{"compound": "monoclinic LaLuTaAsO8", "space_group": "Cm, monoclinic", "method": "MACE-MPA-0 (machine-learned potential)", "Debye temperature derived from elastic moduli [K]": 446.7}
{"compound": "HfWCN", "space_group": "P3m1", "method": "r2SCAN", "lattice constant a [Å]": 2.988, "length of lattice vector c [Å]": 5.782}
{"compound": "rhombohedral bismuth", "space_group": "R-3m, rhombohedral", "system": "(11-20) surface plane, 11.5 Å thick", "method": "PBE", "average nearest-neighbor distance [Å]": 3.005, "slab thickness between the outermost nuclei [Å]": 8.794, "shortest interatomic distance [Å]": 2.915}
{"compound": "LiMnPO4", "space_group": "I-4", "method": "vdW-DF-cx", "largest atomic spin magnetic moment [Bohr magnetons]": 4.559, "experiment": "LiMnPO4 (olivine, Pnma): ordered moment = 5.2 μB (for Mn, neutron diffraction)"}
{"compound": "monoclinic SnZrF6", "space_group": "P2/c, monoclinic", "system": "atomically thin sheet, 1 monolayer", "method": "PBE0@PBE", "VBM depth below vacuum [eV]": 8.13}
{"compound": "rhombohedral GaVC2", "space_group": "R3m, rhombohedral", "system": "(11-20) surface plane, 6.6 Å thick", "method": "PBEsol", "γ_surf [J m-2]": 1.98}
{"compound": "trigonal NbMoS2Se2", "space_group": "P3m1, trigonal", "system": "neutral selenium vacancy (VSe) (next to 3 Nb), 24-atom simulation cell", "method": "r2SCAN+D3(BJ)", "remark": "doubtful", "DOS near E_F (about ±0.4 eV) [states/eV per atom]": 0.211}
{"compound": "orthorhombic FeCoPt2", "space_group": "Pmmm, orthorhombic", "method": "MACE-MPA-0 (machine-learned potential)", "volume [A^3/atom]": 13.8}